We ran PBEsol ΔSCF on r²SCAN+rVV10 geometries on a surface Rh atom (bonded to H and 9 Rh, and to Si of the adsorbate; 0.2 Å above the adsorbate-free surface's top heavy atom) beside reacted SiH(NMe2)3 (split into C6H18N3Si (on Rh) and H (on Rh)) on Rh(111) (clean surface) (coverage 1.01 per nm²) (remark: its lab check passed, but had no case like this; other products may be lower) and found that its core-level Rh 3d5/2 binding energy (from the Fermi level, calibrated to one measured line) is 307.04 eV and its core-level Rh 3d5/2 binding-energy shift (relative to the substrate's own line) is -0.18 eV.